First-principles data

Within optB88-vdW, zirconium chloride (ZrCl4) (P2/c) (-3% uniaxial strain along [100], other dimensions held) is found to have a computed band gap Eg of 3.25 eV.